First-principles data

hydroxylated α-cristobalite SiO$_2$(101) (single silanols, 4.9 OH/nm²), reaction O-ZnMe* + NH3 → O-Zn(NH2)* + CH4 (co-reactant's ligand exchange; following O-H* + ZnMe2 → O-ZnMe* + CH4; the grafted Zn is bonded to one O of the surface), cell area 1.63 nm² by RPBE//r²SCAN+rVV10 (remark: r2SCAN+rVV10 missed its lab check on barriers) -> activation barrier (from the adsorbed state) 1.14 eV, transition-state energy (relative to the separated reactants) 0.74 eV, reverse barrier (from an intermediate) 1.41 eV, overall barrier (largest rise from any state to a later one, desorption included) 1.14 eV
H-Si(110) surface with each top Si atom singly terminated, etch step (*Si)(*SiH)2Si• + PF5(g) → (*Si)(*SiH)2SiF + PF4(g) (the dangling bond taking F from PF5), cell area 1.25 nm² by RPBE//r²SCAN+rVV10 (remark: r2SCAN+rVV10 missed its lab check on barriers; semilocal DFT tends to lower or remove radicals' barriers) -> activation barrier (from the adsorbed state) 0.53 eV, transition-state energy (relative to the separated reactants) 0.90 eV, reverse barrier (from the adsorbed products) 1.24 eV, overall barrier (largest rise from any state to a later one, desorption included) 0.90 eV
otherwise H-covered Si(001)-2×1, reaction Br* + H* → HBr(g) (recombinative desorption) at facing atoms of two dimer rows (Si-Br and Ge-H), 2.36 nm² cell by HSE06-D3(BJ)//r²SCAN+rVV10 (remark: r2SCAN+rVV10 missed its lab check on barriers; no saddle was found) -> activation barrier 3.04 eV
Br/Ge(100)-(2×1) with Br-Ge-Ge-Br dimers, etch step (*Ge)2(*GeBr)GeBr + HF(g) → (*Ge)2GeBrF + *GeHBr (HF breaking the Ge-Ge dimer bond), cell area 1.28 nm² by r²SCAN+rVV10 (remark: this method missed its lab check on barriers) -> activation barrier (from the adsorbed state) 1.83 eV, transition-state energy (relative to the separated reactants) 1.53 eV, reverse barrier 1.05 eV, overall barrier (largest rise from any state to a later one) 1.83 eV
β-phase Si$_3$N$_4$ (0001) surface functionalized with NH$_2$ at 6.0 groups/nm² and NH at 6.0 groups/nm², etch step (*N)2(*NH)SnF + HF(g) + H2O(g) → (*N)2SnF2···*NH2 + H2O(g) (HF adding across the Sn-N back bond (to *NH), with H2O as the proton's relay; Sn in place of the reacting Si atom), cell area 1.50 nm² by HSE06-D3(BJ)//r²SCAN+rVV10 (remark: r2SCAN+rVV10 missed its lab check on barriers; a lower path may exist) -> activation barrier (from the adsorbed state) 1.24 eV
C(100)-(2×1):H diamond, singly H-terminated dimer atoms, etch step (*C)2(*CH)CH + Cl(g) → (*C)2(*CH)C• + HCl(g) (Cl• taking H), 1.01 nm² supercell by rev-vdW-DF2//r²SCAN+rVV10 (remark: r2SCAN+rVV10 missed its lab check on barriers; no saddle was found; semilocal DFT tends to lower or remove radicals' barriers; the gas has taken charge in one state, which semilocal DFT tends to put too low) -> activation barrier (from the adsorbed state) 1.07 eV
hydrogen-covered In$_{0.25}$Ga$_{0.75}$N(0001), reaction Mg(C5H5)2(g) + H* → MgC5H5* + C5H6(g) (exchange with a surface group; the molecule's C atom bonds to the surface group's H atom, and the rest of the molecule stays on the surface) at a surface Ga atom, 75% H coverage of the top-layer atoms, lateral cell area 1.11 nm² by RPBE//r²SCAN+rVV10 (remark: not checked against measurements; one random arrangement of the alloy) -> activation barrier (largest rise from a minimum to a saddle) 1.43 eV, reverse barrier (largest rise from a minimum to a saddle) 0.48 eV
zinc-blende ZnS(110) with H$_2$S at 1:1 to the top-layer Zn, one third of it dissociated into SH and H, etch step *Zn + *SH + HF(g) + HF(g) → *Zn-F + HF(g) + H2S(g) (HF turning SH into H2S, with a second HF as the proton's relay), 1.22 nm² supercell by r²SCAN+rVV10 (remark: not checked against measurements; a lower path may exist; the products lie above the transition state; the reference surface relaxed to a lower form; the saddle covers only part of the step) -> activation barrier (from the adsorbed state) 0.76 eV, transition-state energy (relative to the separated reactants) -0.28 eV
amorphous La2Si2O7, reaction Si-O + CH3OH → Si-OCH3 + H-O of one molecule with one Si-O bond, at the bond with the lowest transition state found by r²SCAN+rVV10 (remark: barely checked against measurements; a learned potential made the glass; probably about 0.2 eV too low, to judge by coupled cluster on molecules; the search is unsure in glasses with a metal; the molecule may have easier ways to react; includes the molecule's move from another atom, where it may react more easily) -> activation barrier (from the molecule's lowest state beside the bond) 1.02 eV
clean (001)-oriented slab of monoclinic HfO$_2$, etch step *HfBr2 + HBr(g) → *HfBr2-Br + H (on 1 O), where Br is shared with Hf (HBr splitting its H-Br bond; once the site has reacted with 2 HBr), 1.06 nm² supercell by RPBE//r²SCAN+rVV10 (remark: not checked against measurements; the surface is metastable, as it has a lower form) -> activation barrier (from the adsorbed state) 0.18 eV, transition-state energy (relative to the separated reactants) 0.29 eV, overall barrier (largest rise from any state to a later one) 0.29 eV
hydroxylated α-Al$_2$O$_3$ (0001) with a bridging OH density of 15.3 nm⁻², reaction O-H* + Pt(MeCp)Me3 → O-Pt(MeCp)Me2* + CH4 (first ligand exchange), cell area 1.37 nm² by rev-vdW-DF2//r²SCAN+rVV10 (remark: r2SCAN+rVV10 missed its lab check on barriers) -> activation barrier (from the adsorbed state) 2.11 eV, transition-state energy (relative to the separated reactants) 1.43 eV, reverse barrier (from the adsorbed products) 1.85 eV, overall barrier (largest rise from any state to a later one, desorption included) 2.11 eV
clean (110)-oriented AlAs surface, reaction Te(C2H5)2(g) → TeC2H5* + C2H5* (dissociative adsorption; TeC2H5 goes to the As atom and C2H5 to the Al atom) at two bonded surface atoms (bare Al and bare As), cell area 1.36 nm² by RPBE//r²SCAN+rVV10 (remark: r2SCAN+rVV10 missed its lab check on barriers) -> activation barrier (from the adsorbed state) 1.60 eV, transition-state energy (relative to the separated reactants) 1.08 eV, reverse barrier 1.62 eV
uncovered (110) surface of SnO$_2$ in the rutile structure, ligand transfer O* + CF4 → O-CF3* + F*, which hands F to a top Sn atom (originally bonded to 5 O), 1.29 nm² supercell by HSE06-D3(BJ)//r²SCAN+rVV10 (remark: not checked against measurements; sensitive to the slab's thickness) -> activation barrier (from the adsorbed state) 2.09 eV, transition-state energy (relative to the separated reactants) 1.78 eV, reverse barrier 3.68 eV, overall barrier (largest rise from any state to a later one) 2.09 eV
Ir(111) clean surface, reaction RuCp2 → C10H9Ru* + H* (dissociative adsorption), 1.02 nm² supercell by rev-vdW-DF2//r²SCAN+rVV10 (remark: r2SCAN+rVV10 missed its lab check on barriers; a barrierless path may exist; the saddle may be that of another motion) -> activation barrier (from the adsorbed state) 0.17 eV, transition-state energy (relative to the separated reactants) -0.53 eV, reverse barrier 0.64 eV, overall barrier (largest rise from any state to a later one) 0.17 eV